otherwise adsorbate-free InP(110) surface, reaction C2H5* → C2H5(g) (desorption of a radical) at a surface In atom, adjacent to a bare phosphorus site, in-plane cell area 1.47 nm²
functional: r2SCAN+rVV10
length of the In-C bond before it breaks: 2.18 Å